HSE06-D3(BJ)//r2SCAN+rVV10 predicts that bis(ethylcyclopentadienyl)ruthenium adsorbed on a full inhibitor layer of pyridine (bound by pyridine → C5H4N* + H*; 2.0 per nm²), less one molecule per cell, on amorphous MoO3 with 4.1 OH per nm² (a model of molybdenum's native oxide) (1.46 nm² cell) (remark: not checked against measurements; one patch of a glass that a learned potential made) has a molecular adsorption energy (negative if bound) of -0.97 eV.
transition-state theory on r2SCAN+rVV10 predicts that tricarbonyl(trimethylenemethane)ruthenium adsorbed on Mo(110), with half a layer of O in threefold hollows (2×1) (1.12 nm² cell) (remark: not checked against measurements; a lower, reacted state exists) has a Arrhenius activation energy of molecular desorption (250 °C) of 0.97 eV, a log10 of the prefactor of molecular desorption in s⁻¹ (250 °C) of 19.0, a log10 of the rate constant of molecular desorption in s⁻¹ (150 °C) of 7.4, a log10 of the rate constant of molecular desorption in s⁻¹ (250 °C) of 9.7, a log10 of the rate constant of molecular desorption in s⁻¹ (350 °C) of 11.1 and a log10 of the rate constant of molecular desorption in s⁻¹ (450 °C) of 12.2.
transition-state theory on HSE06-D3(BJ)//r2SCAN+rVV10 gives the reaction OMe* + MoOCl4 → Cl* + MoOCl3(OMe) on α-cristobalite SiO$_2$(101) slab terminated with OCH$_3$ at 4.9 groups/nm² (1.63 nm² surface unit cell, gas-phase pressure of 10 Pa) (remark: r2SCAN+rVV10 missed its lab check on sticking probabilities) a Arrhenius activation energy of the reaction from the adsorbed state (250 °C) of 1.39 eV, a log10 of the rate constant of the reaction from the adsorbed state in s⁻¹ (250 °C) of -1.5, a log10 of the reverse rate constant in s⁻¹ (250 °C) of 1.2 and a log10 of the reaction probability per collision (250 °C) of -12.7.
transition-state theory on optB88-vdW//r2SCAN+rVV10 predicts that bis(cyclopentadienyl)dihydridomolybdenum adsorbed on a full inhibitor layer of acetic acid (bound by AcOH + NH2* → C2H3O2* + NH3; 4.3 per nm²), less one molecule per cell, on a-Si$_3$N$_4$ surface bearing 4.3 NH$_2$ groups and 4.3 NH groups per nm² (1.16 nm² surface unit cell, gas-phase pressure of 10 Pa) (remark: not checked against measurements; one patch of a glass that a learned potential made; the slab has a lower form; with estimated vibrations) has a log10 of the equilibrium fractional coverage by the intact molecule, ignoring reactions (250 °C) of -3.9.
ωB97M-V//r2SCAN+rVV10 predicts that the reaction [C6H5N]H* + ZnEt2 → [C6H5N]ZnEt* + C2H6 (ZnEt2 = diethylzinc) at a full inhibitor layer of aniline (bound by aniline + OH* → C6H6N* + H2O; 4.2 per nm²) on a-HfO$_2$ with an OH site density of 6.7 sites/nm² (lateral cell area: 1.19 nm²) (remark: not checked against measurements; one patch of a glass that a learned potential made) has a transition-state energy (relative to the separated reactants) of 1.23 eV, an activation barrier (from the adsorbed state) of 1.91 eV, a reaction energy (from the separated reactants to the adsorbed products) of -0.47 eV and a reaction energy (from the separated reactants to the separated products) of -0.46 eV.
RPBE//r2SCAN+rVV10 gives the reaction Si(NCO)4 → Si(NCO)3* + NCO* on bare Cu(111) surface (lateral cell area: 0.88 nm²) (remark: r2SCAN+rVV10 missed its lab check on barriers; a higher saddle may lie on the way; an unconfirmed saddle) an activation barrier (from the adsorbed state) of 1.62 eV and a transition-state energy (relative to the separated reactants) of 2.16 eV.
transition-state theory on optB88-vdW//r2SCAN+rVV10 gives the reaction LaCp3 → C15H14La* + H* (by C-H scission, on the surface's metal atoms; LaCp3 = tris(cyclopentadienyl)lanthanum) at a full inhibitor layer of butanethiol (bound by BuSH → C4H9S* + ½ H2; 5.6 per nm²) on clean TiN(100) (1.78 nm² surface unit cell, gas-phase pressure of 10 Pa) (remark: not checked against measurements; from a constrained structure, not a true saddle; other bonds change too; the inhibitors move aside, over an unknown barrier; the reference layer relaxed to a lower form; with estimated vibrations) a log10 of the rate constant of the reaction from the adsorbed state in s⁻¹ (250 °C) of -52.0.
r2SCAN+rVV10 gives the reaction MoO2Cl2 → MoO2Cl* + Cl* at a full inhibitor layer of butylphosphonic acid (bound by BuPO3H2 → PC4H10O3* + H*; 2.8 per nm²), less one molecule per cell, on wurtzite CoO(0001) with 5.7 bridging OH per nm² (a model of cobalt's native oxide) (1.40 nm² cell) (remark: the inhibitors move aside, over an unknown barrier) a Bader charge of the reacting Co atom at the transition state of 1.23 e, a Bader charge of the reacting O atom at the transition state of -1.25 e, a Bader charge of the reacting Mo atom at the transition state of 2.60 e and a Bader charge of the reacting Cl atom at the transition state of -0.65 e.
r2SCAN+rVV10 gives the reaction Ge-H* + SiCl4 → Ge-SiCl3* + HCl on (2×1)-reconstructed Si$_{0.5}$Ge$_{0.5}$(100) with each dimer atom capped by one H (lateral cell area: 1.22 nm²) (remark: this method missed its lab check on barriers; one random arrangement of the alloy; other bonds change too) an activation barrier (from the adsorbed state) of 1.88 eV and a transition-state energy (relative to the separated reactants) of 1.56 eV.
transition-state theory on r2SCAN+rVV10 (no better than guessing on published processes) predicts that the initial uptake of MoF6 with no inhibitor on Mo(110), with half a layer of O in threefold hollows (2×1) versus amorphous Si3N4 with 4.3 NH2 and 4.3 NH per nm² (precursor pressure of 10 Pa) (remark: this method missed its lab check on sticking probabilities; first steps on ideal surfaces, not a film's selectivity; one patch of a glass that a learned potential made; the slab has a lower form; this approach missed its lab check on selectivity; uptake on O-covered Mo may be too high) has a log10 of the uptake rate on O-covered Mo over that on Si3N4 (250 °C) of 0.2, a log10 of the uptake rate on O-covered Mo over that on Si3N4 (400 °C) of 1.0 and a log10 of the uptake rate on O-covered Mo over that on Si3N4 (550 °C) of 1.3.
rev-vdW-DF2//r2SCAN+rVV10 gives the reaction Ru(acac)2(CO)2 → Ru(acac)2(CO)* + CO (Ru(acac)2(CO)2 = bis(acetylacetonato)dicarbonylruthenium) on amorphous Al2O3 with 7.2 OH per nm² (2.22 nm² cell) (remark: r2SCAN+rVV10 missed its lab check on barriers; a higher saddle may lie on the way; an unconfirmed saddle; one patch of a glass that a learned potential made; the slab has a lower form) an activation barrier (from the adsorbed state) of 2.18 eV and a transition-state energy (relative to the separated reactants) of 0.87 eV.
r2SCAN+rVV10 predicts that the reaction [C4H9S]* + SiH3(NSi2H6) → NSi2H6* + [C4H9S]SiH3 at a full inhibitor layer of butanethiol (bound by BuSH → C4H9S* + ½ H2; 6.1 per nm²), less one molecule per cell, on bare W(110) surface (lateral cell area: 1.48 nm²) (remark: not checked against measurements; the reference layer relaxed to a lower form; the top may be a constrained point on the way into the layer) has a transition-state energy (relative to the separated reactants) of 0.92 eV.
rev-vdW-DF2//r2SCAN+rVV10 predicts that the reaction CH3O3S* + H2O → MeSO3H + OH* at a full inhibitor layer of methanesulfonic acid (bound by MeSO3H → CH3SO3* + ½ H2; 5.7 per nm²) on bare Ru(0001) surface (lateral cell area: 1.57 nm²) (remark: r2SCAN+rVV10 missed its lab check on layers' densities and losses; the reference surface relaxed to a lower form; the top comes before the co-reactant splits) has an activation barrier (from the adsorbed state) of 2.66 eV and a transition-state energy (relative to the separated reactants) of 2.18 eV.
transition-state theory on rev-vdW-DF2//r2SCAN+rVV10 gives MoO2Cl2 adsorbed on a full inhibitor layer of aniline (bound by aniline + OH* → C6H6N* + H2O; 4.9 per nm²) on hydroxylated wurtzite ZnO(0001), with 5.6 bridging OH per nm² (1.44 nm² cell, gas at 10 Pa) (remark: not checked against measurements; the polar slab has an unscreened field; with estimated vibrations) a log10 of the equilibrium fractional coverage by the intact molecule, ignoring reactions (400 °C) of -11.1.
transition-state theory on rev-vdW-DF2//r2SCAN+rVV10 gives the reaction Ru(EtCp)2 → C14H17Ru* + H* (by C-H scission; Ru(EtCp)2 = bis(ethylcyclopentadienyl)ruthenium) at a full inhibitor layer of aniline (bound by aniline → C6H6N* + ½ H2; 3.0 per nm²) on bare Rh(111) surface (0.99 nm² surface unit cell, gas-phase pressure of 10 Pa) (remark: not checked against measurements; crowded by its periodic images; its electronic state is in doubt; r2SCAN+rVV10's magnetism here may be an artefact; with estimated vibrations) a Arrhenius activation energy of the reaction from the adsorbed state (250 °C) of 1.74 eV and a log10 of the rate constant of the reaction from the adsorbed state in s⁻¹ (250 °C) of -3.7.
rev-vdW-DF2//r2SCAN+rVV10 predicts that the reaction O-[C4H12NSi]* + Hf(NMe2)4 → O-Hf(NMe2)3* + [C4H12NSi]NMe2 (Hf(NMe2)4 = tetrakis(dimethylamido)hafnium) at a full inhibitor layer of bis(dimethylamino)dimethylsilane (bound by SiMe2(NMe2)2 + H* → SiC4H12N* + C2H7N; 1.9 per nm²) on amorphous-like RuO$_2$ layer on Ru(0001) with 3.8 surface OH per nm² (modelling Ru's native oxide) (lateral cell area: 1.57 nm²) (remark: not checked against measurements; its electronic state is in doubt; one patch of a glass that a learned potential made) has a reaction energy (from the separated reactants to the adsorbed products) of -0.10 eV and a reaction energy (from the separated reactants to the separated products) of -1.23 eV.
r2SCAN+rVV10 predicts that (cyclopentadienyl)tris(dimethylamido)hafnium adsorbed on bare Pt(111) surface (lateral cell area: 1.07 nm²) (remark: its electronic state is in doubt) has a shortest distance from the molecule's Hf to the surface's Pt of 2.94 Å, a shortest distance from the molecule's N to the surface's Pt of 2.13 Å, an elongation of the molecule's most stretched Hf-N bond on adsorption of 8 % and a net Bader charge of the adsorbed molecule of 0.62 e.
transition-state theory on rev-vdW-DF2//r2SCAN+rVV10 gives the reaction O-H* + Hf(OtBu)4 → O-Hf(OtBu)3* + tBuOH (Hf(OtBu)4 = tetrakis(tert-butoxo)hafnium) on amorphous Si2N2O with 1.7 NH2, 3.4 OH and 3.4 NH per nm² (1.18 nm² cell, gas at 10 Pa) (remark: this method missed its lab check on sticking probabilities; a lower, reacted state exists; crowded by its periodic images; its edge-sharing tetrahedra may be unusually reactive; one patch of a glass that a learned potential made; the slab has a lower form) a log10 of the net rate per site in s⁻¹, ignoring competing reactions (150 °C) of 2.4, a log10 of the net rate per site in s⁻¹, ignoring competing reactions (250 °C) of 0.8, a log10 of the net rate per site in s⁻¹, ignoring competing reactions (350 °C) of -0.3 and a log10 of the net rate per site in s⁻¹, ignoring competing reactions (450 °C) of -1.1.
r2SCAN+rVV10 predicts that the reaction Ru(acac)3 → Ru(acac)2* + acac* (Ru(acac)3 = tris(acetylacetonato)ruthenium) on bare cubic TaN(100), distorted (1.54 nm² cell) (remark: not checked against measurements; a structure isn't fully relaxed; its electronic state is in doubt; the ideal slab's distortion is peculiar to this cell) has a reaction energy (from the separated reactants to the adsorbed products, with the surface annealed) of -8.73 eV.